First-principles data

PBEsol run on MoPt2-type VPt2, (010) slab, thickness t = 3.8 Å finished: density of electronic states g(E) within roughly 0.2 eV on either side of the Fermi level = 1.954 states/eV per atom